1. hcp Pd(0001) surface, 18.5 Å film: MEAM (force field) surface energy per unit area 1.38 J/m2 [observed: Pd (fcc, Fm-3m): mean surface energy 2.1 J/m²]